DFT results

formula	symmetry	method	result
ZnC$_{2}$PH$_{6}$Cl	P2$_{1}$/c, no. 14	r2SCAN+rVV10	formation energy -0.38 eV per atom
CaBi$_{2}$Br$_{2}$	P-3m1, no. 164	DFT-r2SCAN	formation energy -1.35 eV per atom
Fe3ZnAl2	C2/m	DFT-r2SCAN	root-mean-square Fermi velocity 4.08 10⁵ m/s; excess of the majority spin's squared plasma frequency over the minority's 0.0 eV²
K4BaBi2	Pmm2	DFT-r2SCAN	formation energy -0.66 eV per atom